Simulation summary

We ran RPBE//r2SCAN+rVV10 on the etch step (*O)TiF3 + HF(g) + H2O(g) → *OH + H2O(g) + TiF4(g) (HF breaking the last Ti-O back bond, with H2O as the proton's relay; once the site has reacted with 2 HF; Ti in place of the reacting Si atom; the site also has a dative bond to *OH) on α-cristobalite SiO₂(101) surface with 4.9 single silanols/nm² (in-plane cell area of 1.63 nm²) (remark: not checked against measurements) and found that its pre-reaction coadsorption energy of the two molecules (negative values indicate binding) is -0.82 eV.